We ran DFT-PBEsol on RbAgSc2S4 in P-6m2 and found that its computed E_g (direct) is 1.927 eV.

We ran DFT-PBEsol on TiSiC2 in P3m1 and found that its computed E_g (direct) is 1.026 eV.

We ran HISS on Ge2BiSbSe5 in Cm and found that its computed E_g (direct) is 0.716 eV.

When Sc2Si2S7 in C2/m is calculated with DFT-HSE06, the computed E_g (direct) is 2.809 eV.

When Be2Zn2STe3 in Pm is calculated with WC, the computed E_g (direct) is 1.009 eV.

When Zn2CdHgS3Se in Pm (+2.4% biaxial strain in the (001) plane) is calculated with DFT-HSE06, the computed E_g (direct) is 1.492 eV, the elastic strain energy is 8.344 meV atom⁻¹ and the avg. in-plane stress (+ = tension) is 2.348 GPa.

When Ga2AlPAs2 in P3m1 is calculated with GW (G0W0@r2SCAN), the computed E_g (direct) is 2.214 eV.

We ran DFT-HSE06 on Cs2YbCl4 in I4/mmm (P = 1.5 GPa) and found that its computed E_g (direct) is 2.886 eV.

When Sc5Al2N7 in R-3m (+1.5% biaxial (0001) strain at constant perpendicular cell length) is calculated with HISS, the computed E_g (direct) is 3.197 eV.

When PbGe2SeTe2 in P3m1 is calculated with optB86b-vdW, the computed E_g (direct) is 0.709 eV.

We ran DFT-PBEsol on MgSe (magnesium selenide) in R3m and found that its computed E_g (direct) is 2.523 eV. Experiment gives MgSe (zincblende, F-43m) a band gap of 4.0 eV.

We ran DFT-HSE06 on BeZnS2 in R3m (+0.8% isotropic strain within the (0001) plane) and found that its computed E_g (direct) is 4.487 eV.

We ran r2SCAN+D3(BJ)-ATM on MoSiGe in P3212 (+1.5% biaxial strain in the (0001) plane) (remark: doubtful: the gap is so narrow that the bands may be crossed or inverted) and found that its computed E_g (direct) is 0.452 eV.

We ran DFT-PBEsol on YAuO2 in P63/mmc and found that its computed E_g (direct) is 2.616 eV.

We ran DD-r2SCANH+SOC on KNaCdS2 in I-4m2 and found that its computed E_g (direct) is 3.338 eV.

We ran GW (G0W0@HSE06) on Rb2LiSb in F-43m and found that its computed E_g (direct) is 1.900 eV.